| formula | space group | system | functional | result | experimental value |
|---|---|---|---|---|---|
| Co3 Ge2 Mn3 P1 | P-62m | (10-10) face | DFT-r2SCAN | specific surface energy 1.71 J m-2 | - |
| tellurium dioxide (TeO2) | P21/c | - | HSE06+D3 | calculated VBM–CBM gap 3.41 eV | TeO2 (amorphous): optical gap = 3.79 eV (UV optical absorption) |
| In1 O4 W1 | C2/m | - | r²SCAN with independent particles and G0W0's gap, at long wavelengths | long-wavelength birefringence in the independent-particle approximation 0.490; index of refraction n(λ → ∞) at the independent-particle level 2.34 | - |
| Al1 Ni2 Si3 | R3m | - | DFT-r2SCAN | net spin moment 0.00 Bohr magnetons per atom | - |
| Ga1 In2 Li3 Te6 | I-42d | - | DFT-r2SCAN | atomic volume 32.3 Å3/atom | - |
| CsSnBi | P3m1 | - | r²SCAN+rVV10 | ΔHf -0.38 eV per atom | - |
| Be3 Cr1 N4 | P-43m | - | DFT-r2SCAN | calculated VBM–CBM gap 1.95 eV | - |
| C3 Nb2 Zr1 | P4/nmm | (001) face | DFT-r2SCAN | vacuum work function 3.61 eV | - |